{"formula": "second transition state in the aqueous cleavage of the Si-Sb bond of SiH2(OH)-SbH2 (a cluster model of antimony-doped silicon) by OH⁻ with N(CH3)4⁺", "case": "3 further explicit waters, etchant at 1 mol/L, its parts already together, direct path with no adduct; at this point: H transfer", "xc": "ωB97M-V/SMD//B3LYP-D4", "intrinsic atomic orbital charge on the central Si [e]": 1.35, "intrinsic atomic orbital charge on the leaving Sb [e]": -0.18}
{"formula": "third TS in breaking the Si-Si bond of the silicon model cluster Si(SiH₃)(OH)₂-SiH₃ with OH⁻ ions in water", "case": "6 further explicit waters, etchant at 1 mol/L, associative path; at this point: H transfer", "xc": "ωB97M-V/SMD//B3LYP-D4", "intrinsic atomic orbital charge on the central Si [e]": 1.52, "intrinsic atomic orbital charge on the leaving Si [e]": -0.07}
{"formula": "the second intermediate in the aqueous cleavage of the Si-Sb bond of Si(OH)3-SbH2 (a cluster model of antimony-doped silicon) by HF2⁻", "case": "3 further explicit waters, etchant at 1 mol/L, associative path; at this point: with the bond broken and a new group on the center", "xc": "ωB97M-V/SMD//B3LYP-D4", "intrinsic atomic orbital charge on the central Si [e]": 2.00, "intrinsic atomic orbital charge on the leaving Sb [e]": -0.55, "Si-F Wiberg bond order (new bond)": 0.62}
{"formula": "the second intermediate in the aqueous cleavage of the Si-Si bond of SiH(SiH3)(OH)-SiH3 (a cluster model of silicon) by water (helped by NH3)", "case": "3 further explicit waters, etchant at 1 mol/L, associative path; at this point: with the bond broken and a new group on the center", "xc": "ωB97M-V/SMD//B3LYP-D4", "intrinsic atomic orbital charge on the central Si [e]": 1.19, "intrinsic atomic orbital charge on the leaving Si [e]": -0.25}
{"formula": "third transition state in the aqueous cleavage of the Si-Si bond of SiF3-SiH3 (a cluster model of silicon) by OH⁻ with N(CH3)4⁺", "case": "3 further explicit waters, etchant at 1 mol/L, its parts already together, associative path; at this point: 2 H transfers", "xc": "ωB97M-V/SMD//B3LYP-D4", "intrinsic atomic orbital charge on the central Si [e]": 2.10, "intrinsic atomic orbital charge on the leaving Si [e]": -0.09}
{"formula": "IM2 in aqueous OH⁻/N(CH₃)₄⁺ cleavage of the Si–Ge bond of the SiGe model cluster SiH₃–GeH₃", "case": "3 further explicit waters, etchant at 1 mol/L, its parts already together, associative path; at this point: with the bond broken and a new group on the center", "xc": "ωB97M-V/SMD//B3LYP-D4", "intrinsic atomic orbital charge on the central Si [e]": 1.03, "intrinsic atomic orbital charge on the leaving Ge [e]": -0.43, "Si-O Wiberg bond order (new bond)": 0.76}
{"formula": "TS3 structure on the aqueous-phase pathway for Si–Ge scission of Si(OH)F₂-GeH₃ (a molecular model of SiGe) by the OH⁻ anion", "case": "3 further explicit waters, etchant at 1 mol/L, associative path; at this point: H transfer", "xc": "ωB97M-V/SMD//B3LYP-D4", "intrinsic atomic orbital charge on the central Si [e]": 2.02, "intrinsic atomic orbital charge on the leaving Ge [e]": -0.14}
{"formula": "TS3 for H2O-mediated Si-Ge bond rupture in Si(OH)₂F-GeH₃, a cluster representing SiGe, in aqueous solution", "case": "3 further explicit waters, in pure water, associative path; at this point: H transfer", "xc": "ωB97M-V/SMD//B3LYP-D4", "intrinsic atomic orbital charge on the central Si [e]": 2.01, "intrinsic atomic orbital charge on the leaving Ge [e]": -0.20}
{"formula": "second intermediate in the aqueous cleavage of the Si-Si bond of SiH₂(SiH₃)-SiH₃ (a cluster model of silicon) by OH⁻", "case": "4 further explicit waters, etchant at 1 mol/L, associative path; at this point: with the bond broken and a new group on the center", "xc": "ωB97M-V/SMD//B3LYP-D4", "intrinsic atomic orbital charge on the central Si [e]": 0.84, "intrinsic atomic orbital charge on the leaving Si [e]": -0.24, "Si-O Wiberg bond order (new bond)": 0.76}
{"formula": "second transition state in the aqueous cleavage of the Si-Si bond of Si(OH)-Si at a corner of a ten-atom cage cut from silicon and capped with H, as on a (111) face (a cluster model of silicon) by OH⁻ with N(CH3)4⁺", "case": "3 further explicit waters, etchant at 1 mol/L, its parts already together, direct path with no adduct; at this point: H transfer", "xc": "ωB97M-V/SMD//B3LYP-D4", "intrinsic atomic orbital charge on the central Si [e]": 1.13, "intrinsic atomic orbital charge on the leaving Si [e]": -0.09}
{"formula": "second intermediate in the aqueous cleavage of the Si-Si bond of Si(OH)3-SiH(SiH3)2 (a cluster model of silicon) by HF", "case": "3 further explicit waters, etchant at 1 mol/L, associative path; at this point: with the bond broken and a new group on the center", "xc": "ωB97M-V/SMD//B3LYP-D4", "intrinsic atomic orbital charge on the central Si [e]": 2.00, "intrinsic atomic orbital charge on the leaving Si [e]": -0.43, "Si-F Wiberg bond order (new bond)": 0.62}